Within HSE06, an O vacancy near the interface of amorphous Y2O3 on amorphous SiO2 (2.7 Å into the amorphous Y2O3 from interface 1, at a site bonded to 4 Y) (remark: one site in one model; a metastable level; a nearby site is lower; a lower state of another sort isn't counted; this method missed its lab check) is found to have a (+1/0) charge transition level above the VBM of amorphous Y2O3 of 3.57 eV, a (+1/0) charge transition level below the CBM of amorphous Y2O3 of 1.58 eV, a (+1/0) charge transition level above the VBM of amorphous SiO2 of 5.09 eV and a (+1/0) charge transition level below the CBM of amorphous SiO2 of 2.38 eV.